Simulation summary

crystal	symmetry	theory	calculated band-gap energy [eV]
AlInGa2O6	P-3m1	HSEsol	3.80